{"formula": "monoclinic MgHg2S2Se", "sg": "C2", "xc": "r²SCAN+rVV10", "hole eff. mass (directional harmonic avg.) [m₀]": 0.677}
{"formula": "monoclinic Sc8C2N2Se3S", "sg": "C2/m", "case": "-4.5% equibiaxial strain in (001)", "xc": "DFT (PBEsol)", "atomic volume [Å3/atom]": 14}